At the r²SCAN+D3(BJ) level, trigonal CdZnTe2 [P3m1, No. 156] shows a calculated largest gap near E_F of 1.311 eV and a calculated E_LUMO − E_HOMO of 1.311 eV.

According to RPBE, the (110) AlAs surface (14.1 Å thick film) has a calculated E_g (direct) of 1.422 eV. Experiment gives bulk AlAs (F-43m) a smallest direct gap of 2.9 eV (300 K).

According to GGA-PBE, the (110) surface of TaNb3 [Fm-3m] (4.7 Å film) has a specific surface energy of 2.18 J/m2.

At the HSE level, the (11-20) rhombohedral GaAl3As3Bi surface [R3m, No. 160] (10.3 Å thick film) shows a calculated E_g (direct) of 1.361 eV.